Q: What does detailed balance with unit sticking on rev-vdW-DF2 give for c-C(CH₃)CH₂CH₂CH₂CH/Ru(0001) (remark: this method missed its lab check on binding energies)?
A: The log10 of the rate constant for desorption in s⁻¹ at 200 °C is 1.7, the log10 of the rate constant for desorption in s⁻¹ at 300 °C is 4.6 and the log10 of the rate constant for desorption in s⁻¹ at 400 °C is 6.6.

Q: What does detailed balance with unit sticking on rev-vdW-DF2 give for Ir(CH₂CHCH₂)(CO)₃(ads) on Ir(211) (remark: this method missed its lab check on binding energies; some starts fell apart, so it may be short-lived)?
A: The log10 of the rate constant for desorption in s⁻¹ at 200 °C is -22.3, the log10 of the rate constant for desorption in s⁻¹ at 300 °C is -15.0 and the log10 of the rate constant for desorption in s⁻¹ at 400 °C is -9.8.

Task: estimate the detailed balance with unit sticking on r2SCAN+rVV10//rev-vdW-DF2 result for SiHCl₃ on Co/Si-terminated CoSi(100) (remark: the same calculation in rev-vdW-DF2 missed its lab check on binding energies; a pose with a barely broken bond is lower; some starts fell apart, so it may be short-lived; the slab's lower magnetic state isn't used).
Answer: log10 of the rate constant for desorption in s⁻¹ at 200 °C 3.8, log10 of the rate constant for desorption in s⁻¹ at 300 °C 6.0 and log10 of the rate constant for desorption in s⁻¹ at 400 °C 7.5

Q: What does detailed balance with unit sticking on rev-vdW-DF2 give for H₂(ads) on W(110) (remark: this method missed its lab check on binding energies)?
A: The log10 of the rate constant for desorption in s⁻¹ at 200 °C is 10.3, the log10 of the rate constant for desorption in s⁻¹ at 300 °C is 11.0 and the log10 of the rate constant for desorption in s⁻¹ at 400 °C is 11.5.

Q: What does detailed balance with unit sticking on r2SCAN+rVV10//rev-vdW-DF2 give for CH₃C(O)CHO(ads) on Cu(111) (remark: the same calculation in rev-vdW-DF2 missed its lab check on binding energies)?
A: The log10 of the rate constant for desorption in s⁻¹ at 200 °C is 1.5, the log10 of the rate constant for desorption in s⁻¹ at 300 °C is 4.4 and the log10 of the rate constant for desorption in s⁻¹ at 400 °C is 6.5.

Task: estimate the detailed balance with unit sticking on r2SCAN+rVV10//rev-vdW-DF2 result for SiHF₃ adsorption on Si-terminated MnP-type RhSi(011), axes ordered b < a < c (remark: the same calculation in rev-vdW-DF2 missed its lab check on binding energies).
Answer: log10 of the rate constant for desorption in s⁻¹ at 200 °C 12.3, log10 of the rate constant for desorption in s⁻¹ at 300 °C 12.7 and log10 of the rate constant for desorption in s⁻¹ at 400 °C 12.9

Task: estimate the detailed balance with unit sticking on optB88-vdW//rev-vdW-DF2 result for Cl atom adsorbed on the Si-terminated (112) surface of tetragonal MoSi₂ (remark: the same calculation in rev-vdW-DF2 missed its lab check on binding energies).
Answer: log10 of the rate constant for desorption in s⁻¹ at 200 °C -25.6, log10 of the rate constant for desorption in s⁻¹ at 300 °C -18.7 and log10 of the rate constant for desorption in s⁻¹ at 400 °C -13.8

Task: estimate the detailed balance with unit sticking on optB88-vdW//rev-vdW-DF2 result for SiCl₃OH on CsCl-type RuSi(110) terminated by both Ru and Si (remark: the same calculation in rev-vdW-DF2 missed its lab check on binding energies).
Answer: log10 of the rate constant for desorption in s⁻¹ at 200 °C 11.3, log10 of the rate constant for desorption in s⁻¹ at 300 °C 12.2 and log10 of the rate constant for desorption in s⁻¹ at 400 °C 12.9

Q: What does detailed balance with unit sticking on rev-vdW-DF2 give for MoCl₄* on Si-terminated Mo₅Si₃(110) (remark: this method missed its lab check on binding energies; a bond is so stretched that an adsorbate may be little more than its pieces; some starts fell apart, so it may be short-lived)?
A: The log10 of the rate constant for desorption in s⁻¹ at 200 °C is -19.1, the log10 of the rate constant for desorption in s⁻¹ at 300 °C is -12.5 and the log10 of the rate constant for desorption in s⁻¹ at 400 °C is -7.9.

Task: estimate the detailed balance with unit sticking on rev-vdW-DF2 result for H₂/HfSi(210) (Si termination, lattice parameters b < c < a) (remark: this method missed its lab check on binding energies).
Answer: log10 of the rate constant for desorption in s⁻¹ at 200 °C 11.0, log10 of the rate constant for desorption in s⁻¹ at 300 °C 11.6 and log10 of the rate constant for desorption in s⁻¹ at 400 °C 11.9

Q: What does detailed balance with unit sticking on optB88-vdW//rev-vdW-DF2 give for N(CH₃)₃* on Al-terminated Al₃Ti(110) (remark: the same calculation in rev-vdW-DF2 missed its lab check on binding energies)?
A: The log10 of the rate constant for desorption in s⁻¹ at 200 °C is 6.0, the log10 of the rate constant for desorption in s⁻¹ at 300 °C is 7.8 and the log10 of the rate constant for desorption in s⁻¹ at 400 °C is 9.0.

Q: What does detailed balance with unit sticking on optB88-vdW//rev-vdW-DF2 give for c-CH(CH₂CH₃)CH₂CH₂CH₂CH₂CH₂/Mo(111) (remark: the same calculation in rev-vdW-DF2 missed its lab check on binding energies)?
A: The log10 of the rate constant for desorption in s⁻¹ at 200 °C is 7.5, the log10 of the rate constant for desorption in s⁻¹ at 300 °C is 9.1 and the log10 of the rate constant for desorption in s⁻¹ at 400 °C is 10.1.

Task: estimate the detailed balance with unit sticking on r2SCAN+rVV10//rev-vdW-DF2 result for HCHO on Hf/N-terminated HfN(100) (remark: the same calculation in rev-vdW-DF2 missed its lab check on binding energies; the program warned about an electronic state).
Answer: log10 of the rate constant for desorption in s⁻¹ at 200 °C -13.0, log10 of the rate constant for desorption in s⁻¹ at 300 °C -7.8 and log10 of the rate constant for desorption in s⁻¹ at 400 °C -4.2

Task: estimate the detailed balance with unit sticking on RPBE//rev-vdW-DF2 result for MoOCl* on Si-terminated Mo₃Si(110) (remark: the same calculation in rev-vdW-DF2 missed its lab check on binding energies).
Answer: log10 of the rate constant for desorption in s⁻¹ at 200 °C -22.7, log10 of the rate constant for desorption in s⁻¹ at 300 °C -15.6 and log10 of the rate constant for desorption in s⁻¹ at 400 °C -10.6

Task: estimate the detailed balance with unit sticking on rev-vdW-DF2 result for AlClI2 adsorbed on Al/Sc-terminated Al3Sc(111) (remark: this method missed its lab check on binding energies).
Answer: log10 of the rate constant for desorption in s⁻¹ at 200 °C -7.0, log10 of the rate constant for desorption in s⁻¹ at 300 °C -2.8 and log10 of the rate constant for desorption in s⁻¹ at 400 °C 0.0

Task: estimate the detailed balance with unit sticking on rev-vdW-DF2 result for BF₃(ads) on Rh(211) (remark: this method missed its lab check on binding energies).
Answer: log10 of the rate constant for desorption in s⁻¹ at 200 °C 12.4, log10 of the rate constant for desorption in s⁻¹ at 300 °C 12.7 and log10 of the rate constant for desorption in s⁻¹ at 400 °C 12.8

Task: estimate the detailed balance with unit sticking on rev-vdW-DF2 result for PF3 adsorbed on Ni/Si-terminated NiSi(111) (remark: this method missed its lab check on binding energies).
Answer: log10 of the rate constant for desorption in s⁻¹ at 200 °C 8.5, log10 of the rate constant for desorption in s⁻¹ at 300 °C 9.8 and log10 of the rate constant for desorption in s⁻¹ at 400 °C 10.7

Task: estimate the detailed balance with unit sticking on r2SCAN+rVV10//rev-vdW-DF2 result for AlCpCl2 adsorbed on Al/Ni-terminated NiAl(110) (remark: the same calculation in rev-vdW-DF2 missed its lab check on binding energies).
Answer: log10 of the rate constant for desorption in s⁻¹ at 200 °C -0.3, log10 of the rate constant for desorption in s⁻¹ at 300 °C 2.7 and log10 of the rate constant for desorption in s⁻¹ at 400 °C 4.8

Q: What does detailed balance with unit sticking on RPBE//rev-vdW-DF2 give for PtO adsorbed on Pt(111) (remark: the same calculation in rev-vdW-DF2 missed its lab check on binding energies)?
A: The log10 of the rate constant for desorption in s⁻¹ at 200 °C is -17.0, the log10 of the rate constant for desorption in s⁻¹ at 300 °C is -11.2 and the log10 of the rate constant for desorption in s⁻¹ at 400 °C is -7.1.

Task: estimate the detailed balance with unit sticking on optB88-vdW//rev-vdW-DF2 result for HCl on Al/Ir-terminated IrAl(110) (remark: the same calculation in rev-vdW-DF2 missed its lab check on binding energies).
Answer: log10 of the rate constant for desorption in s⁻¹ at 200 °C 11.1, log10 of the rate constant for desorption in s⁻¹ at 300 °C 11.5 and log10 of the rate constant for desorption in s⁻¹ at 400 °C 11.8

Task: estimate the detailed balance with unit sticking on RPBE//rev-vdW-DF2 result for HCN surface species on an WSi₂(112) slab (tetragonal, Si-terminated) (remark: the same calculation in rev-vdW-DF2 missed its lab check on binding energies; the surface itself rearranges).
Answer: log10 of the rate constant for desorption in s⁻¹ at 200 °C 9.3, log10 of the rate constant for desorption in s⁻¹ at 300 °C 10.8 and log10 of the rate constant for desorption in s⁻¹ at 400 °C 11.7

Q: What does detailed balance with unit sticking on r2SCAN+rVV10//rev-vdW-DF2 give for NO(ads) on PtSi(011) (b < a < c setting) with outermost Si layer (remark: the same calculation in rev-vdW-DF2 missed its lab check on binding energies)?
A: The log10 of the rate constant for desorption in s⁻¹ at 200 °C is 1.4, the log10 of the rate constant for desorption in s⁻¹ at 300 °C is 4.1 and the log10 of the rate constant for desorption in s⁻¹ at 400 °C is 6.0.

Task: estimate the detailed balance with unit sticking on rev-vdW-DF2 result for AlF3 adsorbed on Al-terminated Al3Ta(110) (remark: this method missed its lab check on binding energies).
Answer: log10 of the rate constant for desorption in s⁻¹ at 200 °C -8.0, log10 of the rate constant for desorption in s⁻¹ at 300 °C -3.7 and log10 of the rate constant for desorption in s⁻¹ at 400 °C -0.7

Q: What does detailed balance with unit sticking on r2SCAN+rVV10//rev-vdW-DF2 give for AlCl₂F on Al/Rh-terminated RhAl(110) (remark: the same calculation in rev-vdW-DF2 missed its lab check on binding energies; some starts fell apart, so it may be short-lived)?
A: The log10 of the rate constant for desorption in s⁻¹ at 200 °C is -6.6, the log10 of the rate constant for desorption in s⁻¹ at 300 °C is -2.5 and the log10 of the rate constant for desorption in s⁻¹ at 400 °C is 0.3.

Q: What does detailed balance with unit sticking on rev-vdW-DF2 give for cyclo[CH2CH2CH2CH2CH2] adsorbed on Si-terminated C49-TiSi2(021) (axes a < c < b) (remark: this method missed its lab check on binding energies)?
A: The log10 of the rate constant for desorption in s⁻¹ at 200 °C is 12.0, the log10 of the rate constant for desorption in s⁻¹ at 300 °C is 12.6 and the log10 of the rate constant for desorption in s⁻¹ at 400 °C is 12.9.

Q: What does detailed balance with unit sticking on rev-vdW-DF2 give for a CO₂ adsorbate on γ-phase TiAl(110) with Al termination (remark: this method missed its lab check on binding energies)?
A: The log10 of the rate constant for desorption in s⁻¹ at 200 °C is 3.9, the log10 of the rate constant for desorption in s⁻¹ at 300 °C is 6.1 and the log10 of the rate constant for desorption in s⁻¹ at 400 °C is 7.6.

Task: estimate the detailed balance with unit sticking on optB88-vdW//rev-vdW-DF2 result for Al(N(CH3)2)2(iPr-amd) adsorbed on Al/Co-terminated CoAl(110) (iPr-amd: N,N'-diisopropylacetamidinate) (remark: the same calculation in rev-vdW-DF2 missed its lab check on binding energies).
Answer: log10 of the rate constant for desorption in s⁻¹ at 200 °C 0.5, log10 of the rate constant for desorption in s⁻¹ at 300 °C 4.3 and log10 of the rate constant for desorption in s⁻¹ at 400 °C 6.9

Q: What does detailed balance with unit sticking on RPBE//rev-vdW-DF2 give for CH₃CHO* on Al-terminated RuAl(100) (remark: the same calculation in rev-vdW-DF2 missed its lab check on binding energies)?
A: The log10 of the rate constant for desorption in s⁻¹ at 200 °C is 7.1, the log10 of the rate constant for desorption in s⁻¹ at 300 °C is 8.9 and the log10 of the rate constant for desorption in s⁻¹ at 400 °C is 10.2.

Task: estimate the detailed balance with unit sticking on rev-vdW-DF2 result for cyclo[CH2CH2CH2CHCH] adsorbed on Sc/Si-terminated ScSi(010) (axes c < a < b) (remark: this method missed its lab check on binding energies; the program warned about an electronic state).
Answer: log10 of the rate constant for desorption in s⁻¹ at 200 °C 8.0, log10 of the rate constant for desorption in s⁻¹ at 300 °C 9.6 and log10 of the rate constant for desorption in s⁻¹ at 400 °C 10.7

Task: estimate the detailed balance with unit sticking on rev-vdW-DF2 result for cyclo[C(CH2CH3)(SiH3)CHCHCHCH] adsorbed on Ni-terminated δ-Ni2Si(100) (axes b < a < c) (remark: this method missed its lab check on binding energies).
Answer: log10 of the rate constant for desorption in s⁻¹ at 200 °C -12.8, log10 of the rate constant for desorption in s⁻¹ at 300 °C -7.1 and log10 of the rate constant for desorption in s⁻¹ at 400 °C -3.1

Q: What does detailed balance with unit sticking on RPBE//rev-vdW-DF2 give for the MoOBr₄ adsorbate on the mixed molybdenum/nitrogen termination of beta-Mo₂N(001) (remark: the same calculation in rev-vdW-DF2 missed its lab check on binding energies)?
A: The log10 of the rate constant for desorption in s⁻¹ at 200 °C is -27.7, the log10 of the rate constant for desorption in s⁻¹ at 300 °C is -19.7 and the log10 of the rate constant for desorption in s⁻¹ at 400 °C is -14.1.

Task: estimate the detailed balance with unit sticking on rev-vdW-DF2 result for SiI₂ on Si/Ti-terminated Ti₅Si₃(0001) (remark: this method missed its lab check on binding energies; the program warned about an electronic state; some starts fell apart, so it may be short-lived).
Answer: log10 of the rate constant for desorption in s⁻¹ at 200 °C -23.7, log10 of the rate constant for desorption in s⁻¹ at 300 °C -16.5 and log10 of the rate constant for desorption in s⁻¹ at 400 °C -11.6